Simulation summary

VNO2F6 [Cmmm] / rVV10 / volume per atom 12.5 Å3/atom